DFT results

crystal & symmetry & system & functional & lattice thermal conductivity κ$_{L}$ in the a direction [W/m·K] & κ$_{L}$ along b [W/m·K] & κ$_{ph}$ ∥ c [W/m·K] \\
\hline
Cu$_{3}$VTe$_{3}$Se & R3m & 300 K & DFT-r2SCAN & 6.0 & 6.0 & 6.1 \\